DFT results

ordered Sc<sub>0.5</sub>In<sub>0.5</sub>N in #156 | GW (G₀W₀@PBE) | calculated band gap 1.98 eV
Ba<sub>3</sub>ZrSn<sub>2</sub>O<sub>9</sub> in #123, +2.4% (001) biaxial strain | GGA-PBE | strain normal to the (001) plane -1.284 %